ordered SrGa0.5Al3.5 (P-4m2, no. 115), neutral vacant aluminum site (site 4 of 5), 40-atom supercell | optB88-vdW | DOS near EF (about ±0.4 eV): 0.302 states/eV per atom
Ca2Ni4PAs3 (C222) | r²SCAN+SOC | DOS near EF (about ±0.4 eV): 0.563 states/eV per atom
ScAg2Sb (P4/mmm, no. 123), scandium-site hafnium, 1/8 substitution | r²SCAN-L | DOS near EF (about ±0.4 eV): 0.314 states/eV per atom
Cu2GeTe3 (Fdd2), neutral Cu vacancy (site 2 of 3), 24-atom cell | r2SCAN | DOS near EF (about ±0.4 eV): 0.305 states/eV per atom
WMnPd14 (P4/mmm, no. 123) | HSE06 | DOS near EF (about ±0.4 eV): 0.621 states/eV per atom | spin polarization near the Fermi level: -14.29 % | maximum site-projected spin moment: 4.451 Bohr magnetons
ScNi2Au (P4/mmm, no. 123), neutral vacant gold site, 32-atom supercell | PBEsol (remark: doubtful) | DOS near EF (about ±0.4 eV): 0.177 states/eV per atom
RuAg2S2F4 (C2/m, no. 12) | LDA | DOS near EF (about ±0.4 eV): 0.416 states/eV per atom | spin polarization near the Fermi level: -37.18 % | maximum site-projected spin moment: 0.805 Bohr magnetons
Sr2Pd4AuGa3 (P-4m2), neutral Pd vacancy (site 1 of 3), 30-atom cell | r²SCAN+SOC | DOS near EF (about ±0.4 eV): 0.432 states/eV per atom
Ti4NbNi3Ge4 (Pm, no. 6), neutral vacant nickel site (3-fold site), 24-atom supercell | r2SCAN | DOS near EF (about ±0.4 eV): 0.680 states/eV per atom
TaWN2 (P3m1, no. 156), nitrogen-site selenium (next to 4 W), 25% Se-doped | r2SCAN | DOS near EF (about ±0.4 eV): 0.395 states/eV per atom
Ca4Ag3Bi8 (P-4m2, no. 115), neutral vacant silver site (site 3 of 3), 30-atom supercell | BLYP | DOS near EF (about ±0.4 eV): 0.569 states/eV per atom
Mg2Ta2Ir3 (R-3m, no. 166), neutral antisite tantalum on the magnesium sublattice, 28-atom supercell | HISS | DOS near EF (about ±0.4 eV): 0.180 states/eV per atom
CuF3 (Im-3), neutral F vacancy, 32-atom cell | r²SCAN+D4 | DOS near EF (about ±0.4 eV): 0.398 states/eV per atom
Sr8PtBi5 (I-4), neutral Sr vacancy (3-fold site), 28-atom cell | r²SCAN+SOC | DOS near EF (about ±0.4 eV): 0.282 states/eV per atom
cubic ReO3 (Pm-3m, no. 221) | LDA | DOS near EF (about ±0.4 eV): 0.234 states/eV per atom
ZrFePd4 (F-43m, no. 216) | r2SCAN | DOS near EF (about ±0.4 eV): 0.929 states/eV per atom | spin polarization near the Fermi level: -57.81 % | maximum site-projected spin moment: 3.317 Bohr magnetons